Simulation summary

baddeleyite-type HfO2, defect pair of interstitial fluorine and a substitutional barium impurity at the hafnium site, charge -3, on the O site with 3 Hf at 2.04 to 2.14 Å, atom: O with 3 Hf at 1.97 to 2.81 Å, 2 O at 2.36 to 2.54 Å, 1 F at 2.47 Å and 1 Ba at 2.51 Å, part of the defect / HSE06 ΔSCF on r²SCAN geometries (remark: such values missed their lab check) / O 1s XPS chemical shift vs. the mean of all oxygen sites in the defect-free crystal: -1.83 eV